DFT results

* a-HfO2 with a surface OH coverage of 6.7 per nm², reaction HfCl4 → HfCl3* + Cl* at a full inhibitor layer of phenylphosphonic acid (bound by PhPO3H2 + OH* → PC6H5O3* + H* + H2O; 3.3 per nm²), less one molecule per cell,, 1.19 nm² slab cell, gas phase at 10 Pa: transition-state theory on ωB97M-V//r2SCAN+rVV10 (remark: not checked against measurements; one patch of a glass that a learned potential made; with estimated vibrations) base-10 logarithm of the unimolecular rate constant from the adsorbed state in s⁻¹ at 250 °C 1.8
* bare W(110), reaction [C2H5O]* + MoF6 → F* + [C2H5O]MoF5* at a full inhibitor layer of ethanol (bound by EtOH → C2H5O* + ½ H2; 6.7 per nm²), less one molecule per cell,, 1.48 nm² cell: rev-vdW-DF2//r2SCAN+rVV10 (remark: not checked against measurements; other bonds change too; the reference layer relaxed to a lower form) reaction energy from the separated reactants to the adsorbed products -2.27 eV, overall reaction energy, separated reactants to separated products -0.45 eV
* clean (100) surface of TiN, reaction RuCpEt(CO)2 → Ru(C5H5)(CO)2* + Et* (RuCpEt(CO)2 = dicarbonyl(cyclopentadienyl)(ethyl)ruthenium) at a full inhibitor layer of acetic acid (bound by AcOH → C2H3O2* + ½ H2; 5.6 per nm²), 1.78 nm² slab cell, gas phase at 10 Pa: transition-state theory on rev-vdW-DF2//r2SCAN+rVV10 (remark: not checked against measurements; a product has no bond to the surface, and might desorb; an unconfirmed saddle; other bonds change too; the product can fall back, so it assumes a further step that takes 1 s; with estimated vibrations) common logarithm of the net per-site reaction rate in s⁻¹ at 150 °C, competition from other reactions ignored -33.7, common logarithm of the net per-site reaction rate in s⁻¹ at 250 °C, competition from other reactions ignored -30.1, common logarithm of the net per-site reaction rate in s⁻¹ at 350 °C, competition from other reactions ignored -27.6
* methylated amorphous SiO2 (a model of SiOCH), with 2.8 Si-CH3 and 1.4 OH per nm², carrying the product of O-H* + Ru(acac)2(CO)2 → O-Ru(acac)(CO)2* + Hacac, H2 adsorbed, surface cell area 1.45 nm²: transition-state theory on ωB97M-V//r2SCAN+rVV10 (remark: not checked against measurements; one patch of a glass that a learned potential made; the slab may have a lower form) Arrhenius parameter E_a of molecular desorption at 250 °C 0.41 eV, log10 of the rate coefficient for molecular desorption in s⁻¹ at 150 °C 10.6, log10 of the rate coefficient for molecular desorption in s⁻¹ at 250 °C 11.5, log10 of the rate coefficient for molecular desorption in s⁻¹ at 350 °C 12.1, log10 of the rate coefficient for molecular desorption in s⁻¹ at 450 °C 12.6
* bare (0001) face of ruthenium, H2O adsorbed on a full inhibitor layer of trimethylamine (bound by NMe3 → C3H8N* + ½ H2; 3.2 per nm²), surface cell area 1.57 nm²: transition-state theory on r2SCAN+rVV10 (remark: this method missed its lab check on layers' densities and losses; includes a rearrangement of the surface) Arrhenius parameter E_a of molecular desorption at 250 °C 0.51 eV, base-10 logarithm of the Arrhenius A factor for non-dissociative desorption in s⁻¹ at 250 °C 14.9, log10 of the rate coefficient for molecular desorption in s⁻¹ at 150 °C 8.8, log10 of the rate coefficient for molecular desorption in s⁻¹ at 250 °C 10.0, log10 of the rate coefficient for molecular desorption in s⁻¹ at 350 °C 10.8, log10 of the rate coefficient for molecular desorption in s⁻¹ at 450 °C 11.3
* bare (100) face of copper, reaction Ru(EtCp)2 → Ru(EtCp)* + EtCp* (Ru(EtCp)2 = bis(ethylcyclopentadienyl)ruthenium), 1.01 nm² slab cell, gas phase at 10 Pa: transition-state theory on optB88-vdW//r2SCAN+rVV10 (remark: r2SCAN+rVV10 missed its lab check on sticking probabilities; crowded by its periodic images; with estimated vibrations) base-10 logarithm of the unimolecular rate constant from the adsorbed state in s⁻¹ at 250 °C -5.0